Calculated properties

* a-InGaZnO4 (low density, 5.53 g/cc), O atom (neighbours In at 2.06 Å (which has 5 O), In at 2.07 Å (5 O), In at 2.23 Å (6 O)), pristine structure from quench run 7, 1 eV line broadening, absolute energy scale set by the measured peak of ZnO: r²SCAN with a full core hole (remark: such values missed their lab check; a learned potential made the glass) O K-edge onset energy (σ = 0.25 Mb) 531.38 eV, center of gravity of the O K-edge absorption from 528 to 548 eV 538.12 eV, energy position of peak 1 of 2 in the O K-edge X-ray absorption near-edge structure 533.1 eV, energy of the 2nd of 2 peaks in the O K-edge XANES 536.9 eV
* amorphous multicomponent oxide with In, Ga and Zn cations in a mole ratio of 1:2:1, O atom (neighbours Ga at 1.85 Å (which has 4 O), Ga at 1.86 Å (4 O), In at 2.16 Å (6 O)), pristine structure from quench run 7, 1 eV line broadening, absolute energy scale set by the measured peak of ZnO: r²SCAN with a full core hole (remark: such values missed their lab check; a learned potential made the glass) O K-edge onset energy (σ = 0.25 Mb) 532.60 eV, center of gravity of the O K-edge absorption from 528 to 548 eV 538.36 eV, energy position of peak 1 of 2 in the O K-edge X-ray absorption near-edge structure 534.0 eV, energy of the 2nd of 2 peaks in the O K-edge XANES 537.5 eV
* amorphous gallium-zinc oxide (2:1 Ga:Zn), O atom (neighbours Ga at 1.89 Å (which has 4 O), Ga at 1.91 Å (4 O), Zn at 2.11 Å (4 O), Zn at 2.20 Å (4 O)), pristine structure from quench run 2, 1 eV line broadening, absolute energy scale set by the measured peak of ZnO: LAK with a full core hole on r²SCAN geometries (remark: such values missed their lab check; a learned potential made the glass) O K-edge onset energy (σ = 0.25 Mb) 532.75 eV, center of gravity of the O K-edge absorption from 528 to 548 eV 538.33 eV, energy position of peak 1 of 2 in the O K-edge X-ray absorption near-edge structure 534.5 eV, energy of the 2nd of 2 peaks in the O K-edge XANES 538.3 eV
* amorphous In-Ga-Zn oxide (In:Ga:Zn = 10:1:1), O atom (of those within 4 Å) whose 1s level changes most at an O vacancy (charge +2): r²SCAN with a full core hole (remark: such values missed their lab check; a learned potential made the glass; some sites aren't minima in HSE06; some sites include a lasting rearrangement of the glass) mean O K-edge onset energy of the 8 sites coordinated by 3 In and 1 Zn (at a cross section of 0.25 Mb, 1 eV broadening, aligned to the experimental ZnO peak) 531.24 eV, onset energy E_onset of the O K absorption edge at 0.25 Mb (average of the 10 sites with a first coordination shell of 4 In, 1 eV broadening, calibrated against the measured ZnO peak) 531.34 eV, normalized first moment of the O K-edge absorption spectrum over 528–548 eV (1 eV broadening, calibrated to the measured ZnO peak, 33-site average) 538.23 eV, normalized first moment of the O K-edge XAS over 528–548 eV (1 eV broadening, energy axis aligned to the experimental ZnO peak, lowest of 33 sites) 537.67 eV, normalized first moment of the O K-edge XAS over 528–548 eV (1 eV broadening, energy axis aligned to the experimental ZnO peak, highest of 33 sites) 538.74 eV, 1-standard-deviation spread in the center of gravity of the O K-edge absorption spectrum over 33 sites 0.25 eV
* amorphous multicomponent oxide with In, Ga and Zn cations in a mole ratio of 1:4:1, O atom (neighbours Ga at 1.82 Å (which has 4 O), Ga at 1.98 Å (5 O), In at 2.22 Å (5 O)), pristine structure from quench run 7, 1 eV line broadening, absolute energy scale set by the measured peak of ZnO: LAK with a full core hole on r²SCAN geometries (remark: such values missed their lab check; a learned potential made the glass) O K-edge onset energy (σ = 0.25 Mb) 531.95 eV, center of gravity of the O K-edge absorption from 528 to 548 eV 538.63 eV, energy position of peak 1 of 3 in the O K-edge X-ray absorption near-edge structure 533.6 eV, energy of the 2nd of 3 peaks in the O K-edge XANES 538.5 eV, energy of the 3rd of 3 absorption maxima at the oxygen K edge 545.0 eV
* amorphous multicomponent oxide with In, Ga and Zn cations in a mole ratio of 2:1:3, O atom (neighbours Ga at 1.84 Å (which has 4 O), Zn at 2.00 Å (5 O), Zn at 2.05 Å (4 O), Ga at 2.14 Å (5 O)), pristine structure from quench run 7, 1 eV line broadening, absolute energy scale set by the measured peak of ZnO: LAK with a full core hole on r²SCAN geometries (remark: such values missed their lab check; a learned potential made the glass) O K-edge onset energy (σ = 0.25 Mb) 531.70 eV, center of gravity of the O K-edge absorption from 528 to 548 eV 538.76 eV, energy position of peak 1 of 2 in the O K-edge X-ray absorption near-edge structure 533.3 eV, energy of the 2nd of 2 peaks in the O K-edge XANES 538.4 eV
* amorphous gallium-zinc oxide (1:5 Ga:Zn), O atom (neighbours Ga at 1.85 Å (which has 4 O), Zn at 1.95 Å (4 O), Zn at 1.98 Å (4 O), Zn at 2.29 Å (5 O)), pristine structure from quench run 6, 1 eV line broadening, absolute energy scale set by the measured peak of ZnO: LAK with a full core hole on r²SCAN geometries (remark: such values missed their lab check; a learned potential made the glass) O K-edge onset energy (σ = 0.25 Mb) 532.46 eV, center of gravity of the O K-edge absorption from 528 to 548 eV 538.43 eV, energy position of peak 1 of 3 in the O K-edge X-ray absorption near-edge structure 535.3 eV, energy of the 2nd of 3 peaks in the O K-edge XANES 537.6 eV, energy of the 3rd of 3 absorption maxima at the oxygen K edge 542.5 eV
* amorphous In-Ga-Zn oxide (In:Ga:Zn = 3:1:2), mean spectrum of 56 random O atoms, defect-free, 1 eV broadening, energy scale calibrated to ZnO's measured peak: LAK with a full core hole on r²SCAN geometries (remark: such values missed their lab check; a learned potential made the glass) O K-edge onset energy (σ = 0.25 Mb) 531.65 eV, center of gravity of the O K-edge absorption from 528 to 548 eV 538.42 eV, O K-edge absorption peak energy (single peak) 534.0 eV
* amorphous In-Ga-Zn oxide (In:Ga:Zn = 3:2:1), O atom (neighbours Ga at 1.92 Å (which has 5 O), In at 2.17 Å (6 O), In at 2.20 Å (5 O), In at 2.32 Å (5 O)), defect-free, quenched sample 1, 1 eV broadening, energy scale calibrated to ZnO's measured peak: r²SCAN with half a core hole (remark: such values missed their lab check; a learned potential made the glass) O K-edge onset energy (σ = 0.25 Mb) 531.96 eV, center of gravity of the O K-edge absorption from 528 to 548 eV 538.67 eV, energy position of peak 1 of 3 in the O K-edge X-ray absorption near-edge structure 533.7 eV, energy of the 2nd of 3 peaks in the O K-edge XANES 538.4 eV, energy of the 3rd of 3 absorption maxima at the oxygen K edge 540.7 eV
* amorphous indium-zinc oxide (2:1 In:Zn), O atom (neighbours Zn at 1.89 Å (which has 4 O), In at 2.16 Å (6 O), In at 2.21 Å (6 O)), pristine structure from quench run 6, 1 eV line broadening, absolute energy scale set by the measured peak of ZnO: r²SCAN with half a core hole (remark: such values missed their lab check; a learned potential made the glass) O K-edge onset energy (σ = 0.25 Mb) 530.76 eV, center of gravity of the O K-edge absorption from 528 to 548 eV 538.43 eV, energy position of peak 1 of 3 in the O K-edge X-ray absorption near-edge structure 533.0 eV, energy of the 2nd of 3 peaks in the O K-edge XANES 536.8 eV, energy of the 3rd of 3 absorption maxima at the oxygen K edge 541.3 eV
* amorphous indium-zinc oxide (1:3 In:Zn), O atom (neighbours In at 2.03 Å (which has 6 O), In at 2.07 Å (5 O), In at 2.10 Å (6 O)), pristine structure from quench run 7, 1 eV line broadening, absolute energy scale set by the measured peak of ZnO: LAK with a full core hole on r²SCAN geometries (remark: such values missed their lab check; a learned potential made the glass) O K-edge onset energy (σ = 0.25 Mb) 531.41 eV, center of gravity of the O K-edge absorption from 528 to 548 eV 538.53 eV, energy position of peak 1 of 4 in the O K-edge X-ray absorption near-edge structure 533.9 eV, energy of the 2nd of 4 peaks in the O K-edge XANES 538.6 eV, energy of the 3rd of 4 absorption maxima at the oxygen K edge 543.0 eV, E_peak (O K-edge XAS, peak 4 of 4) 546.4 eV
* amorphous gallium-zinc oxide (1:1 Ga:Zn), O atom (neighbours Zn at 1.82 Å (which has 3 O), Zn at 1.86 Å (4 O), Zn at 1.97 Å (4 O); 3.28 Å from the defect) at an O vacancy (charge 0; the missing O was bonded to 2 Ga and 2 Zn; nearest metals Ga at 1.4 Å, Ga at 1.6 Å, Zn at 2.3 Å, Zn at 2.8 Å and Zn at 2.9 Å), 1 eV smearing, energy calibration from the experimental ZnO peak position: r²SCAN with a full core hole (remark: such values missed their lab check; a learned potential made the glass) O K-edge onset energy (σ = 0.25 Mb) 531.30 eV, center of gravity of the O K-edge absorption from 528 to 548 eV 538.72 eV, energy position of peak 1 of 3 in the O K-edge X-ray absorption near-edge structure 534.9 eV, energy of the 2nd of 3 peaks in the O K-edge XANES 537.2 eV, energy of the 3rd of 3 absorption maxima at the oxygen K edge 545.1 eV
* amorphous multicomponent oxide with In, Ga and Zn cations in a mole ratio of 2:1:2, O atom (neighbours Ga at 1.83 Å (which has 4 O), Zn at 1.97 Å (3 O), In at 2.13 Å (4 O); 2.75 Å from the defect) at an O vacancy (charge 0; the missing O was bonded to 2 In and 1 Zn; nearest metals In at 1.7 Å, In at 1.9 Å, Zn at 2.0 Å, Zn at 2.9 Å and Ga at 3.6 Å), 1 eV smearing, energy calibration from the experimental ZnO peak position: LAK with a full core hole on r²SCAN geometries (remark: such values missed their lab check; a learned potential made the glass) O K-edge onset energy (σ = 0.25 Mb) 531.85 eV, center of gravity of the O K-edge absorption from 528 to 548 eV 538.09 eV, energy position of peak 1 of 3 in the O K-edge X-ray absorption near-edge structure 534.5 eV, energy of the 2nd of 3 peaks in the O K-edge XANES 536.4 eV, energy of the 3rd of 3 absorption maxima at the oxygen K edge 544.7 eV
* amorphous In-Ga-Zn oxide (In:Ga:Zn = 1:3:2), O atom (neighbours Ga at 1.84 Å (which has 4 O), Ga at 1.90 Å (5 O), In at 2.11 Å (5 O); 2.9 Å from the defect) at an O vacancy (charge +2; the missing O was bonded to 2 Ga and 1 Zn; nearest metals Ga at 1.9 Å, Zn at 2.6 Å, Ga at 2.6 Å, Ga at 3.3 Å and Zn at 3.4 Å), 1 eV broadening, energy scale calibrated to ZnO's measured peak: LAK with a full core hole on r²SCAN geometries (remark: such values missed their lab check; a learned potential made the glass) O K-edge onset energy (σ = 0.25 Mb) 532.13 eV, center of gravity of the O K-edge absorption from 528 to 548 eV 538.60 eV, energy position of peak 1 of 5 in the O K-edge X-ray absorption near-edge structure 534.0 eV, energy of the 2nd of 5 peaks in the O K-edge XANES 536.5 eV, energy of the 3rd of 5 absorption maxima at the oxygen K edge 539.8 eV, E_peak (O K-edge XAS, peak 4 of 5) 542.4 eV
* amorphous In-Ga oxide (In:Ga = 2:1), O atom (of a hydroxyl; neighbours In at 2.22 Å (which has 5 O), Ga at 2.22 Å (6 O), In at 2.43 Å (6 O); H at 0.971 Å; 0.97 Å from the defect) at interstitial H (charge +1; as a hydroxyl; nearest metals In at 2.6 Å, Ga at 2.6 Å, In at 2.7 Å, In at 2.8 Å and In at 3.5 Å), 1 eV broadening, energy scale calibrated to ZnO's measured peak: LAK with a full core hole on r²SCAN geometries (remark: such values missed their lab check; a learned potential made the glass) O K-edge onset energy (σ = 0.25 Mb) 533.10 eV, center of gravity of the O K-edge absorption from 528 to 548 eV 538.90 eV, O K-edge absorption peak energy (single peak) 535.1 eV
* amorphous In-Ga-Zn oxide (In:Ga:Zn = 2:3:1), O atom (neighbours Ga at 1.82 Å (which has 4 O), In at 2.05 Å (5 O), In at 2.15 Å (6 O); 1.91 Å from the defect) at an O vacancy (charge +2; the missing O was bonded to 2 In, 1 Ga and 1 Zn; nearest metals In at 2.3 Å, In at 2.6 Å, Zn at 2.7 Å, Ga at 2.7 Å and In at 3.4 Å), 1 eV broadening, energy scale calibrated to ZnO's measured peak: r²SCAN with a full core hole (remark: such values missed their lab check; a learned potential made the glass) O K-edge onset energy (σ = 0.25 Mb) 531.84 eV, center of gravity of the O K-edge absorption from 528 to 548 eV 538.61 eV, energy position of peak 1 of 5 in the O K-edge X-ray absorption near-edge structure 533.6 eV, energy of the 2nd of 5 peaks in the O K-edge XANES 535.2 eV, energy of the 3rd of 5 absorption maxima at the oxygen K edge 538.8 eV, E_peak (O K-edge XAS, peak 4 of 5) 540.1 eV